First-principles data

Q: What does DFT (r2SCAN) give for SnSiP3 [Pnma]?
A: The R at λ = 450 nm is 42 %, the R at λ = 550 nm is 40 %, the R at λ = 633 nm is 45 % and the R at λ = 650 nm is 45 %.

Task: estimate the DFT (r2SCAN) result for Au4Zn5 [C2/m].
Answer: R at λ = 450 nm 68 %, R at λ = 550 nm 76 %, R at λ = 633 nm 77 % and R at λ = 650 nm 78 %

Q: What does DFT (r2SCAN) give for SrNi6Cu6 [Immm]?
A: The R at λ = 450 nm is 52 %, the R at λ = 550 nm is 55 %, the R at λ = 633 nm is 58 % and the R at λ = 650 nm is 59 %.

Task: estimate the DFT (r2SCAN) result for Mg8PtCu2 [C2/m].
Answer: R at λ = 450 nm 74 %, R at λ = 550 nm 79 %, R at λ = 633 nm 77 % and R at λ = 650 nm 75 %

Q: What does DFT (r2SCAN) give for Ba2Pt8Ge [Amm2]?
A: The R at λ = 450 nm is 54 %, the R at λ = 550 nm is 57 %, the R at λ = 633 nm is 59 % and the R at λ = 650 nm is 59 %.

Q: What does DFT (r2SCAN) give for Hf3Pd12Cu [P4/mmm]?
A: The R at λ = 450 nm is 62 %, the R at λ = 550 nm is 59 %, the R at λ = 633 nm is 54 % and the R at λ = 650 nm is 53 %.

Q: What does DFT (r2SCAN) give for HfRh7As2 [I4/mmm]?
A: The R at λ = 450 nm is 55 %, the R at λ = 550 nm is 58 %, the R at λ = 633 nm is 57 % and the R at λ = 650 nm is 57 %.

Q: What does DFT (r2SCAN) give for Sc6MoAs2 [P-62m]?
A: The R at λ = 450 nm is 43 %, the R at λ = 550 nm is 45 %, the R at λ = 633 nm is 57 % and the R at λ = 650 nm is 58 %.

Task: estimate the DFT (r2SCAN) result for YNiCu11 [C2/m].
Answer: R at λ = 450 nm 57 %, R at λ = 550 nm 64 %, R at λ = 633 nm 66 % and R at λ = 650 nm 67 %

Task: estimate the DFT (r2SCAN) result for ZnTi3N2 [P63/mmc].
Answer: R at λ = 450 nm 56 %, R at λ = 550 nm 54 %, R at λ = 633 nm 53 % and R at λ = 650 nm 54 %

Q: What does DFT (r2SCAN) give for Mg14AlSn [Amm2]?
A: The R at λ = 450 nm is 89 %, the R at λ = 550 nm is 88 %, the R at λ = 633 nm is 88 % and the R at λ = 650 nm is 88 %.

Q: What does DFT (r2SCAN) give for Hf2Ni2Sb [P4/mbm]?
A: The R at λ = 450 nm is 47 %, the R at λ = 550 nm is 53 %, the R at λ = 633 nm is 57 % and the R at λ = 650 nm is 58 %.

Task: estimate the DFT (r2SCAN) result for CaIn6Bi [Cmmm].
Answer: R at λ = 450 nm 78 %, R at λ = 550 nm 82 %, R at λ = 633 nm 82 % and R at λ = 650 nm 82 %

Q: What does DFT (r2SCAN) give for Sr2Ag3Sn6 [P-62m]?
A: The R at λ = 450 nm is 62 %, the R at λ = 550 nm is 58 %, the R at λ = 633 nm is 65 % and the R at λ = 650 nm is 65 %.

Task: estimate the DFT (r2SCAN) result for CrNi9Si2 [P4/mmm].
Answer: R at λ = 450 nm 62 %, R at λ = 550 nm 64 %, R at λ = 633 nm 68 % and R at λ = 650 nm 68 %

Q: What does DFT (r2SCAN) give for LiBaPd2Ge2 [P-3m1]?
A: The R at λ = 450 nm is 44 %, the R at λ = 550 nm is 62 %, the R at λ = 633 nm is 53 % and the R at λ = 650 nm is 53 %.

Q: What does DFT (r2SCAN) give for Mg3RuGa2 [Immm]?
A: The R at λ = 450 nm is 47 %, the R at λ = 550 nm is 49 %, the R at λ = 633 nm is 56 % and the R at λ = 650 nm is 56 %.

Q: What does DFT (r2SCAN) give for Sr2PtAu3In4 [P-4m2]?
A: The R at λ = 450 nm is 60 %, the R at λ = 550 nm is 70 %, the R at λ = 633 nm is 73 % and the R at λ = 650 nm is 73 %.

Task: estimate the DFT (r2SCAN) result for Zr2Ta3W [R-3m].
Answer: R at λ = 450 nm 59 %, R at λ = 550 nm 58 %, R at λ = 633 nm 54 % and R at λ = 650 nm 54 %

Task: estimate the r²SCAN+rVV10 result for Y6ScSe8 [Fm-3m].
Answer: R at λ = 450 nm 9 %, R at λ = 550 nm 11 %, R at λ = 633 nm 26 % and R at λ = 650 nm 33 %

Q: What does DFT (r2SCAN) give for Mo6GaGe [Pm-3]?
A: The R at λ = 450 nm is 59 %, the R at λ = 550 nm is 59 %, the R at λ = 633 nm is 59 % and the R at λ = 650 nm is 59 %.

Task: estimate the DFT (r2SCAN) result for Ca2Mg3Si4 [C2/m].
Answer: R at λ = 450 nm 48 %, R at λ = 550 nm 46 %, R at λ = 633 nm 45 % and R at λ = 650 nm 44 %

Q: What does DFT (r2SCAN) give for epsilon-Cu3Sn [Cmcm]?
A: The R at λ = 450 nm is 61 %, the R at λ = 550 nm is 57 %, the R at λ = 633 nm is 50 % and the R at λ = 650 nm is 50 %.

Q: What does DFT (r2SCAN) give for Ni7GaAs2 [I4/mmm]?
A: The R at λ = 450 nm is 48 %, the R at λ = 550 nm is 62 %, the R at λ = 633 nm is 64 % and the R at λ = 650 nm is 64 %.